{"formula": "Pb2Zn2S3Te", "sg": "Amm2", "case": "at 3 GPa", "xc": "HSE06", "volume [Å³ per atom]": 26.4}
{"formula": "SrNiAgSi", "sg": "R3m", "xc": "SevenNet-l3i5 (machine-learned potential)", "energy of formation [eV per atom]": -0.31}